DFT results

Formula & Space group & Case & Theory & Result \\
\hline
monoclinic Nb2 S6 V1 & Cm & - & DFT-LDA & near-Fermi-level density of states (DOS, window half-width ≈ 0.4 eV) 0.759 states/eV per atom; maximum local spin moment 0.000 μ_B \\
rhombohedral C3 W4 & R$\bar{3}$m & neutral W self-interstitial (W$_{\mathrm{i}}$), calculated in a cell of 28 atoms & DFT (PBEsol) & near-Fermi-level density of states (DOS, window half-width ≈ 0.4 eV) 0.442 states/eV per atom \\
orthorhombic Al1 Hf3 N1 & Cmcm & Bi-for-Hf substitution (BiHf) (15-fold site), 1 out of 18 & DFT (PBEsol) & near-Fermi-level density of states (DOS, window half-width ≈ 0.4 eV) 0.507 states/eV per atom \\
tetragonal La1 Ru2 Si2 Sr1 & P4mm & neutral Ru-on-La antisite defect (RuLa), calculated in a cell of 24 atoms & r²SCAN+SOC & near-Fermi-level density of states (DOS, window half-width ≈ 0.4 eV) 0.684 states/eV per atom \\
rhombohedral Ge1 Mo3 Nb3 Sn1 & R3 & neutral Ge-on-Sn antisite defect (GeSn), calculated in a cell of 32 atoms & HSE06 hybrid DFT & near-Fermi-level density of states (DOS, window half-width ≈ 0.4 eV) 0.330 states/eV per atom \\
orthorhombic Ag1 Rh2 Y5 & Fmmm & - & HSE12s & near-Fermi-level density of states (DOS, window half-width ≈ 0.4 eV) 0.747 states/eV per atom \\
ErAl3C3 & P63/mmc & neutral Al vacancy (3-fold site), 42-atom cell & DFT (PBEsol) & near-Fermi-level density of states (DOS, window half-width ≈ 0.4 eV) 0.704 states/eV per atom; spin polarisation of the electronic states near the Fermi level -67.37 %; net magnetic moment of the simulation cell (spin only) 16.19 μ_B; maximum local spin moment 2.762 μ_B \\
trigonal Ag1 Mg3 Zn8 & P3m1 & - & BEEF-vdW & near-Fermi-level density of states (DOS, window half-width ≈ 0.4 eV) 0.266 states/eV per atom \\
orthorhombic Co5 Cu2 Ni1 & Pmm2 & neutral Co-on-Cu antisite defect (CoCu) (next to 10 Co and 2 Cu), calculated in a cell of 32 atoms & r²SCAN+rVV10 & near-Fermi-level density of states (DOS, window half-width ≈ 0.4 eV) 0.841 states/eV per atom; spin polarisation of the electronic states near the Fermi level -66.38 %; net magnetic moment of the simulation cell (spin only) 41.37 μ_B; maximum local spin moment 1.952 μ_B \\
tetragonal Fe1 Pd6 W1 & P4/mmm & Cu-for-Fe substitution (CuFe), 1 out of 4 & r²SCAN+rVV10 & near-Fermi-level density of states (DOS, window half-width ≈ 0.4 eV) 0.593 states/eV per atom; spin polarisation of the electronic states near the Fermi level -24.95 %; net magnetic moment of the simulation cell (spin only) 13.99 μ_B; maximum local spin moment 3.635 μ_B \\
monoclinic Mg1 Pt2 Si2 & C2/m & - & OFR2 & near-Fermi-level density of states (DOS, window half-width ≈ 0.4 eV) 0.279 states/eV per atom \\
rhombohedral Li5 Tl2 & R$\bar{3}$m & neutral Li vacancy (VLi) (site 2 of 3), calculated in a cell of 28 atoms & rVV10 & near-Fermi-level density of states (DOS, window half-width ≈ 0.4 eV) 0.374 states/eV per atom \\
tetragonal Au1 Ba1 Ga1 Zn2 & I4mm & - & HSE06 hybrid DFT & near-Fermi-level density of states (DOS, window half-width ≈ 0.4 eV) 0.410 states/eV per atom \\
tetragonal Ag4 Al3 Ca2 Mg1 & P$\bar{4}$m2 & Ti-for-Ca substitution (TiCa), dopant: Ti, 12.5% & HSE06 hybrid DFT & near-Fermi-level density of states (DOS, window half-width ≈ 0.4 eV) 0.369 states/eV per atom \\
ScRh2CoB & P4/mmm & - & BEEF-vdW & near-Fermi-level density of states (DOS, window half-width ≈ 0.4 eV) 0.463 states/eV per atom; spin polarisation of the electronic states near the Fermi level -55.18 %; maximum local spin moment 0.893 μ_B \\
rhombohedral Al1 B35 Nb18 & R3m & - & r²SCAN+D3(BJ) & near-Fermi-level density of states (DOS, window half-width ≈ 0.4 eV) 0.331 states/eV per atom \\